Computed values

| Compound | Space group | Theory | Result |
|---|---|---|---|
| Mg8Pd2Sn | Imm2 | r2SCAN | permittivity at 633 nm (ε1) -12; permittivity at 633 nm (ε2) 25 |
| C10H8N2OS2 | P-1 | r2SCAN + spin-orbit coupling | r2SCAN gap with the coupling 2.65 eV |
| Ba2Ir3O10 | C2/m | r2SCAN | elastic constant (C46) -0.9 GPa |
| Mg2PtAu | P4/mmm | r2SCAN | states at the Fermi level 0.31 per eV per atom |
| Y2BiSb | R-3m | r2SCAN+rVV10 | absorption of a small sphere in water (400 to 700 nm) 12 μm²/μm³; absorption of a small sphere in water (700 to 1350 nm) 4.3 μm²/μm³ |
| Tl3La2NdTe6 | C2/m | r2SCAN+rVV10 | mean electron mass 0.71 electron masses |
| InIrBr6 | C2 | r2SCAN | r2SCAN gap without the coupling 2.14 eV |
| Ca2CuP | P2_1/m | r2SCAN shifted to the HSE06 gap | refractive index at long wavelengths 3.96; electronic permittivity 15.7; refractive index at 589 nm 3.32; birefringence at long wavelengths 0.494; birefringence at 589 nm 1.790; onset of direct absorption at 1 per μm 0.63 eV |